DFT results

formula; symmetry; functional; remark; result
Rb3Mg2PuCl9; P-3m1; r2SCAN+rVV10; -; magnetic moment on the plutonium atom 5.39 μB
Zr2WAl3; R-3m; r2SCAN; -; "shear modulus 95.2 GPa; modulus of elasticity in tension 235 GPa; Poisson's ratio 0.23; D_calc 6.92 g/cm³; B 146 GPa; universal elastic anisotropy index 0.10"
ScPdPtCu; I-4m2; r2SCAN; -; "width of the energy range where the principal components of Re ε differ in sign 0.00 eV; avg. Im ε_inter for λ from 800 to 2500 nm 19"
LaPdPtIn; P-3m1; r2SCAN; -; "La 5d PDOS per atom integrated over occupied states 2.1; centroid of the occupied La 5d PDOS (EF = 0) -2.68 eV; La 4f PDOS per atom integrated over occupied states 0.2; centroid of the occupied La 4f PDOS (EF = 0) -2.40 eV; Pd 4d PDOS per atom integrated over occupied states 9.3; centroid of the occupied Pd 4d PDOS (EF = 0) -3.05 eV"
CrPd12Au3; P4/mmm; r2SCAN; -; "orbital-resolved DOS at EF for Cr 3d (eV⁻¹ per Cr atom) 1.72; orbital-resolved DOS at EF for Pd 4d (eV⁻¹ per Pd atom) 1.43; orbital-resolved DOS at EF for Au 5d (eV⁻¹ per Au atom) 0.27"
NbV2Ir; P42/mmc; r2SCAN; -; worst-axis resistivity scaling figure of merit ρ0 × λ 13.8 ×10⁻¹⁶ Ω m²
RbMnPuO6; P312; r2SCAN+U; -; "distance to the convex hull 126 meV per atom; D_calc 5.37 g/cm³"
HfZn2; P-62m; r2SCAN; -; "unscreened free-electron (Drude) plasma energy 1.84 eV; minimum principal-axis bare plasma energy ħω_p,min 1.43 eV; lowest plasmon frequency 14.84 eV; solar absorptance at zero transmittance 42 %; light transmittance τv of a 10 nm layer 19 %; width of the energy range where the principal components of Re ε differ in sign 0.00 eV"
Sr3Au4Zn2In2; P-3m1; r2SCAN; -; calculated VBM–CBM gap 0.00 eV
ZnGa4; P-421c; r2SCAN; -; "orbital-resolved DOS at EF for Zn 3d (eV⁻¹ per Zn atom) 0.016; orbital-resolved DOS at EF for Ga 4s (eV⁻¹ per Ga atom) 0.090; orbital-resolved DOS at EF for Ga 4p (eV⁻¹ per Ga atom) 0.31"
RuRhGa2; Fm-3m; r2SCAN; -; "orbital-resolved DOS at EF for Ru 4d (eV⁻¹ per Ru atom) 0.49; orbital-resolved DOS at EF for Rh 4d (eV⁻¹ per Rh atom) 0.24; orbital-resolved DOS at EF for Ga 4s (eV⁻¹ per Ga atom) 0.018; orbital-resolved DOS at EF for Ga 4p (eV⁻¹ per Ga atom) 0.095"
K3Ni2AsO6; C2/m; r2SCAN+U; -; "me* at 7° from a 0.44 mₑ; electron m* (∥ b) 0.45 mₑ; electron effective mass in a direction tilted 7 degrees from the perpendicular to the ab plane 0.54 mₑ"
BaCo2Al3; Cmcm; r2SCAN; -; "dNN(Co–Al) 2.49 Å; dNN(Ba–Al) 3.34 Å"
BaPt2Au; R-3m; r2SCAN; metallic, and in good metals electrons carry most of the heat; "K/G 2.83; vl 3.11 km/s; transverse sound velocity 1.53 km/s; Debye velocity 1.71 km/s; Debye characteristic temperature 173 K; amorphous limit of the lattice thermal conductivity 0.40 W m-1 K-1"
TiV2W2; P21/m; r2SCAN; metallic, and in good metals electrons carry most of the heat; "K/G 2.88; vl 4.94 km/s; transverse sound velocity 2.40 km/s; Debye velocity 2.70 km/s; Debye characteristic temperature 326 K; amorphous limit of the lattice thermal conductivity 0.89 W m-1 K-1"
SrSnF6; R-3; HSE06; -; "calculated minimum direct energy gap 8.12 eV; calculated band gap with SOC 8.11 eV; calculated lowest direct energy gap with spin–orbit effects 8.11 eV"